Formula; Space group; Method; Result
CsCeCuS₃; Cmcm; hybrid DFT (HSE06); "computed smallest direct gap 1.94 eV; computed band-gap energy (incl. SOC) 1.72 eV"
Sb2S6O21; P-1; r²SCAN+rVV10; "computed smallest direct gap 5.07 eV; computed band-gap energy (incl. SOC) 4.83 eV"
ordered Sr₀.₅Ca₀.₅SnO₃; Pmn2₁; hybrid DFT (HSE06); "computed smallest direct gap 3.90 eV; computed band-gap energy (incl. SOC) 3.83 eV; computed minimum vertical band gap in the presence of SOC 3.91 eV"
TlV₂S₄; Imm2; DFT (r2SCAN); "computed smallest direct gap 0.48 eV; computed band-gap energy (incl. SOC) 0.08 eV"
ordered IrSeBr₀.₅Cl₀.₅; Pmm2; hybrid DFT (HSE06); "computed smallest direct gap 0.69 eV; computed band-gap energy (incl. SOC) 0.86 eV; computed minimum vertical band gap in the presence of SOC 0.86 eV"
Cs₂KTlAs₂; Ibam; r²SCAN+rVV10; "computed smallest direct gap 0.91 eV; computed band-gap energy (incl. SOC) 0.76 eV"
Fr₂H₂Po; C2/c; hybrid DFT (HSE06); "computed smallest direct gap 2.91 eV; computed band-gap energy (incl. SOC) 2.19 eV; computed minimum vertical band gap in the presence of SOC 2.25 eV"
Ba3BiI3; Pm-3m; hybrid DFT (HSE06); "computed smallest direct gap 1.30 eV; computed band-gap energy (incl. SOC) 0.80 eV; computed minimum vertical band gap in the presence of SOC 0.80 eV"
C₁₃H₁₀CdFNO₅; P-1; hybrid DFT (HSE06); "computed smallest direct gap 4.35 eV; computed band-gap energy (incl. SOC) 4.33 eV"
EuSb₂F₁₂; C2; hybrid DFT (HSE06); computed smallest direct gap 1.37 eV
HgInGaTe₄; I-4; hybrid DFT (HSE06); "computed smallest direct gap 1.42 eV; computed band-gap energy (incl. SOC) 1.11 eV; computed minimum vertical band gap in the presence of SOC 1.11 eV"
PaOTeI; R3m; r²SCAN+rVV10; "computed smallest direct gap 0.42 eV; computed band-gap energy (incl. SOC) 0.21 eV"
herderite (CaBe(PO₄)F); -; hybrid DFT (HSE06); "computed smallest direct gap 8.31 eV; computed band-gap energy (incl. SOC) 8.14 eV"
Na₂Hf(OH)₆; R-3; hybrid DFT (HSE06); "computed smallest direct gap 6.56 eV; computed band-gap energy (incl. SOC) 6.53 eV; computed minimum vertical band gap in the presence of SOC 6.53 eV"
C₁₅H₁₄O₂; P-1; hybrid DFT (HSE06); "computed smallest direct gap 3.26 eV; computed band-gap energy (incl. SOC) 3.27 eV"
Ti₃OCl₇; Cm; hybrid DFT (HSE06); computed smallest direct gap 2.56 eV
C₇H₁₄O₆; C2; hybrid DFT (HSE06); "computed smallest direct gap 6.65 eV; computed band-gap energy (incl. SOC) 6.63 eV"
Na₄Au₂BiP; Amm2; hybrid DFT (HSE06); "computed smallest direct gap 0.73 eV; computed band-gap energy (incl. SOC) 0.48 eV; computed minimum vertical band gap in the presence of SOC 0.48 eV"
Cs₂NbO₄H; Cmc2₁; hybrid DFT (HSE06); "computed smallest direct gap 5.45 eV; computed band-gap energy (incl. SOC) 5.35 eV"
Li2SnSe3; Cc; GW (G₀W₀@r²SCAN); "computed smallest direct gap 2.83 eV; spectral weight of the quasiparticle peak at the VBM 0.76; QP weight at the CBM 0.79; computed band-gap energy (incl. SOC) 2.76 eV; computed minimum vertical band gap in the presence of SOC 2.76 eV"
AcNpO₄(OH)₂; P-1; hybrid DFT (HSE06); "computed smallest direct gap 3.26 eV; computed band-gap energy (incl. SOC) 2.85 eV; computed minimum vertical band gap in the presence of SOC 2.95 eV"
Li3PaSn2S6; C2/m; hybrid DFT (HSE06); "computed smallest direct gap 1.91 eV; computed band-gap energy (incl. SOC) 1.68 eV; computed minimum vertical band gap in the presence of SOC 1.76 eV"
Heusler Fe₂VAl; -; hybrid DFT (HSE06); "computed smallest direct gap 1.37 eV; computed band-gap energy (incl. SOC) 1.11 eV; computed minimum vertical band gap in the presence of SOC 1.37 eV"
vanadium(III) sulfide (V₂S₃); P-1; hybrid DFT (HSE06); computed smallest direct gap 0.32 eV